Simulation summary

Ni₂Ac₂Se in R3̄m was studied in r²SCAN+rVV10, where its density of states at the Fermi level with spin-orbit coupling equals 0.85 per eV per atom.

Within r²SCAN, AlIr₂Hf₂ in Immm is found to have a density of states at the Fermi level with spin-orbit coupling of 0.61 per eV per atom and a binding energy per atom relative to free atoms (SOC included) of 6.64 eV per atom.

Ir₅Ru₄Nb₄ in I4/m was studied in r²SCAN, where its density of states at the Fermi level with spin-orbit coupling equals 0.55 per eV per atom and its binding energy per atom relative to free atoms (SOC included) equals 6.71 eV per atom.

TaNb6Rh2 in C2/m was studied in r²SCAN, where its density of states at the Fermi level with spin-orbit coupling equals 0.72 per eV per atom and its binding energy per atom relative to free atoms (SOC included) equals 6.47 eV per atom.

Au₂Ca₅Ge in I4/mcm was studied in r²SCAN, where its density of states at the Fermi level with spin-orbit coupling equals 0.40 per eV per atom.

Within r²SCAN, Al₃Rh₂NiZrHf₂ in Amm2 is found to have a density of states at the Fermi level with spin-orbit coupling of 0.49 per eV per atom and a binding energy per atom relative to free atoms (SOC included) of 5.67 eV per atom.

Within r²SCAN, Pt2RhGe in P4/mmm is found to have a density of states at the Fermi level with spin-orbit coupling of 0.59 per eV per atom.

TiTaSi in Fddd was studied in r²SCAN, where its density of states at the Fermi level with spin-orbit coupling equals 0.66 per eV per atom and its binding energy per atom relative to free atoms (SOC included) equals 6.28 eV per atom.